{"compound": "clean Ru(0001)", "system": "HfI4 adsorbed on a full inhibitor layer of 3-hexyne (bound by hexyne → C6H9* + ½ H2; 3.2 per nm²), 1.57 nm² cell", "method": "r²SCAN+rVV10", "shortest distance from the molecule's Hf to an inhibitor's H [angstrom]": 3.06, "height of the precursor Hf atom above the topmost heavy atom of the undisturbed layer [angstrom]": 3.0, "net molecular charge in the adsorbed state (Bader partitioning) [e]": 0.02}
{"compound": "clean Cu(111)", "system": "tetrakis(dimethylamido)hafnium adsorbed on a full inhibitor layer of diethyl sulfide (bound by Et2S → C4H9S* + ½ H2; 2.7 per nm²), 1.48 nm² cell", "method": "r²SCAN+rVV10", "shortest distance from the molecule's Hf to an inhibitor's H [angstrom]": 3.20, "height of the precursor Hf atom above the topmost heavy atom of the undisturbed layer [angstrom]": 3.5, "net molecular charge in the adsorbed state (Bader partitioning) [e]": 0.02}
{"compound": "bare W(110)", "system": "HfCl4 adsorbed on a full inhibitor layer of ethanol (bound by EtOH → C2H5O* + ½ H2; 6.7 per nm²), 1.48 nm² cell", "method": "r²SCAN+rVV10", "shortest distance from the molecule's Hf to an inhibitor's H [angstrom]": 3.23, "height of the precursor Hf atom above the topmost heavy atom of the undisturbed layer [angstrom]": 2.7, "net molecular charge in the adsorbed state (Bader partitioning) [e]": -0.06}
{"compound": "clean Mo(110)", "system": "HfCl4 adsorbed on a full inhibitor layer of ethanol (bound by EtOH → C2H5O* + ½ H2; 5.9 per nm²), less one molecule per cell,, 1.54 nm² cell", "method": "r²SCAN+rVV10", "remark": "it binds more strongly between the inhibitors; its electronic state is in doubt; the reference layer relaxed to a lower form", "shortest distance from the molecule's Hf to an inhibitor's H [angstrom]": 2.88, "height of the precursor Hf atom above the topmost heavy atom of the undisturbed layer [angstrom]": 3.1, "net molecular charge in the adsorbed state (Bader partitioning) [e]": -0.11}
{"compound": "amorphous HfO2 with 6.7 OH per nm²", "system": "methoxo(methyl)bis(methylcyclopentadienyl)hafnium adsorbed on a full inhibitor layer of butanethiol (bound by BuSH + OH* → C4H9S* + H2O; 3.3 per nm²), 1.19 nm² cell", "method": "r²SCAN+rVV10", "remark": "one patch of a glass that a learned potential made", "shortest distance from the molecule's Hf to an inhibitor's H [angstrom]": 3.17, "height of the precursor Hf atom above the topmost heavy atom of the undisturbed layer [angstrom]": 0.8, "net molecular charge in the adsorbed state (Bader partitioning) [e]": 0.01}